{"compound": "elemental silver (Ag)", "method": "PW91", "DOS within ~0.4 eV of EF [states/eV per atom]": 0.272}
{"compound": "Al4NiCoRu2", "space_group": "R-3m, #166", "system": "Mo_{Ru} defect, on 1 of 8 sublattice sites", "method": "PBEsol", "DOS within ~0.4 eV of EF [states/eV per atom]": 0.384}
{"compound": "Sn6Ge3Si5", "space_group": "P1, #1", "system": "Bi_{Sn} defect (site 5 of 6), on 1 of 12 sublattice sites", "method": "PBEsol", "remark": "doubtful", "DOS within ~0.4 eV of EF [states/eV per atom]": 0.166}
{"compound": "δ-hafnium mononitride", "system": "W_{Hf} defect, 25% W doping", "method": "RPBE", "DOS within ~0.4 eV of EF [states/eV per atom]": 0.384}
{"compound": "Ga4In2As5N", "space_group": "Cm, #8", "method": "PBE+D3", "DOS within ~0.4 eV of EF [states/eV per atom]": 0.096}
{"compound": "ordered Ta0.5Nb0.5W2.5Mo0.5", "space_group": "R3m, #160", "system": "neutral W_{Ta} defect, 32-atom supercell", "method": "rVV10", "DOS within ~0.4 eV of EF [states/eV per atom]": 0.427}
{"compound": "SnInK", "space_group": "F-43m, #216", "system": "Ge_{In} defect, on 1 of 8 sublattice sites", "method": "PBEsol", "DOS within ~0.4 eV of EF [states/eV per atom]": 0.159}
{"compound": "NbTiGe4", "space_group": "F222, #22", "method": "PBEsol", "DOS within ~0.4 eV of EF [states/eV per atom]": 0.348}
{"compound": "SnPt2Mn2Sb", "space_group": "R3m, #160", "system": "Cr_{Mn} defect (site 1 of 2), 25% Cr doping", "method": "PBE", "DOS within ~0.4 eV of EF [states/eV per atom]": 0.500, "spin polarisation in the vicinity of the Fermi level [%]": 27.05, "total magnetization of the cell [μ_B]": 14.16, "max. atomic spin moment ms [μ_B]": 3.915}
{"compound": "ordered NbMoS0.5Se3.5", "space_group": "P3m1, #156", "system": "Sb_{Nb} defect (next to 3 S and 3 Se), 25% Sb doping", "method": "LAK", "DOS within ~0.4 eV of EF [states/eV per atom]": 0.327}
{"compound": "TiNbCN", "space_group": "P-6m2", "method": "r²SCAN+rVV10", "DOS within ~0.4 eV of EF [states/eV per atom]": 0.465}
{"compound": "TaNbCN", "space_group": "P3m1", "system": "S substituting for N, 1 in 9", "method": "r2SCAN", "DOS within ~0.4 eV of EF [states/eV per atom]": 0.459}
{"compound": "indium metal (In)", "space_group": "R-3m, #166", "system": "neutral H_{i} defect, 27-atom supercell", "method": "r2SCAN", "DOS within ~0.4 eV of EF [states/eV per atom]": 0.429}
{"compound": "B2 CuY", "method": "WC", "DOS within ~0.4 eV of EF [states/eV per atom]": 0.723}
{"compound": "VNbTaN3", "space_group": "R3, #146", "system": "Mo_{Ta} defect, on 1 of 4 sublattice sites", "method": "r2SCAN", "DOS within ~0.4 eV of EF [states/eV per atom]": 0.118}
{"compound": "ordered Hf0.5Zr0.5", "space_group": "P-6m2, #187", "method": "PBE", "DOS within ~0.4 eV of EF [states/eV per atom]": 1.010}
{"compound": "VNb4Ta3C6N2", "space_group": "Cm, #8", "method": "r²SCAN+SOC", "DOS within ~0.4 eV of EF [states/eV per atom]": 0.615}
{"compound": "NiAs-type platinum monobismuthide", "space_group": "P63/mmc, #194", "system": "Sn_{Bi} defect, 25% Sn doping", "method": "r2SCAN", "DOS within ~0.4 eV of EF [states/eV per atom]": 0.420}
{"compound": "Si7C", "space_group": "P-43m, #215", "system": "neutral V_{Si} defect (next to 1 C), 32-atom supercell", "method": "PBE", "DOS within ~0.4 eV of EF [states/eV per atom]": 0.219}
{"compound": "Fe2CuSr3O6", "space_group": "P4/mmm, #123", "method": "r2SCAN", "DOS within ~0.4 eV of EF [states/eV per atom]": 0.232, "spin polarisation in the vicinity of the Fermi level [%]": -41.88, "max. atomic spin moment ms [μ_B]": 2.979}
{"compound": "Nb5TaN6", "space_group": "P-6m2, #187", "system": "Ti_{Nb} defect (site 2 of 3), 20% Ti doping", "method": "LDA", "DOS within ~0.4 eV of EF [states/eV per atom]": 0.317}
{"compound": "SnGeSi5C5", "space_group": "Cm, #8", "method": "GFN1-xTB (tight binding)", "DOS within ~0.4 eV of EF [states/eV per atom]": 0.203}
{"compound": "HfZrTi2Si4", "space_group": "Pm", "system": "As substituting for Si (site 3 of 4), 6.25% As", "method": "PBE", "DOS within ~0.4 eV of EF [states/eV per atom]": 0.387}
{"compound": "copper(II) oxide (CuO)", "space_group": "P42/mmc, #131", "system": "neutral N_{i} defect, 32-atom supercell", "method": "PBEsol", "DOS within ~0.4 eV of EF [states/eV per atom]": 0.510}